Ti6Ga2Al (space group P-62m) by r2SCAN -> formation enthalpy -0.34 eV atom⁻¹
RbDy(SeO4)2 (space group P-3) by r2SCAN -> formation enthalpy -1.70 eV atom⁻¹
Rh7Ga3 (space group C2/m) by r2SCAN -> density of states at the Fermi level 0.64 per eV per atom
Rb2GdYO4 (space group P-3m1) by r2SCAN -> energy offset ΔE to the next same-spin valence band 0.01 eV
Tl4Ca3F10 (space group I4/mmm) by r2SCAN -> number of 6s electrons per thallium atom in filled states 1.9, centroid of the occupied Tl 6s PDOS (E_VBM = 0) -2.21 eV, number of 6p electrons per thallium atom in filled states 0.4, centroid of the occupied Tl 6p PDOS (E_VBM = 0) -2.36 eV, number of 2p electrons per fluorine atom in filled states 5.7, centroid of the occupied F 2p PDOS (E_VBM = 0) -1.96 eV
Na2BaOTe (space group P4/mmm) by r²SCAN+rVV10 -> m*_DOS (electrons) 0.58 mₑ, effective density of states in the conduction band at 300 K 1.1e+19 cm⁻³, energy offset of the second conduction band from the first 0.73 eV, valence-band hole effective mass 0.85 mₑ, DOS effective mass m*_DOS (holes) 7.4 mₑ, NV (300 K) 5.1e+20 cm⁻³
KTlAg2I4 (space group I222) by r²SCAN+rVV10 -> volume 37.0 Å³ per atom
Ba2CrO4 (space group P2_1/m) by r²SCAN+U shifted to the HSE06 gap -> refractive index along c* at a wavelength of 589 nm 1.94, refractive index along the b axis at 589 nm 1.96, refractive index na at 589 nm 2.04
Mg5In2Sn (space group I4/mmm) by r2SCAN -> imaginary part of the dielectric constant due to interband transitions at 3 eV 8.5, imaginary part of the dielectric constant due to interband transitions at 5 eV 1.5
Ti2Pd8Zn (space group C2/m) by r2SCAN -> ωp 3.13 eV, root-mean-square Fermi velocity 3.05 ×10⁵ m/s, electrical resistivity times electron MFP 16.8 ×10⁻¹⁶ Ω m², minimum plasma frequency 3.01 eV, maximum plasma frequency 3.25 eV, ρ0λ along the best axis 15.5 ×10⁻¹⁶ Ω m²
MnHPO3 (space group P2_1/c) by r²SCAN+U -> dE_g/dP -16.5 meV/GPa, computed band gap volume deformation potential 0.98 eV, computed logarithmic volume derivative of the minimum direct bandgap 1.28 eV, d ln M/d ln V 0.04, K 59.8 GPa
CaAcReO6 (space group P312) by HSE06 -> computed smallest direct gap 3.40 eV, computed fundamental gap including spin–orbit effects 3.31 eV, computed Eg^dir (with SOC) 3.31 eV
ErNb6Sn5 (space group R-3m) by r2SCAN -> bare conduction-electron plasma energy Ep 1.90 eV, lowest of the three principal unscreened plasma energies 0.99 eV, lowest plasmon energy ħω_pl 17.34 eV, percentage of solar radiation absorbed by an opaque slab 45 %, visible light transmittance of a 10 nm film 24 %, hyperbolic bandwidth 0.00 eV
Mn9Fe2N8 (space group C2/m) by r2SCAN -> volume 10.0 Å³ per atom
Ti3CoPt (space group P2_1/m) by r2SCAN -> number of 3d electrons per titanium atom in filled states 2.9, occupied Ti 3d band center relative to the Fermi level -1.85 eV, number of 3d electrons per cobalt atom in filled states 7.8, occupied Co 3d band center relative to the Fermi level -2.20 eV, number of 5d electrons per platinum atom in filled states 8.8, occupied Pt 5d band center relative to the Fermi level -4.31 eV
FeIr6Zn (space group P4/mmm) by r2SCAN -> dNN(Fe–Ir) 2.68 angstrom, smallest iridium–iridium separation d_min 2.68 angstrom, dNN(Ir–Zn) 2.70 angstrom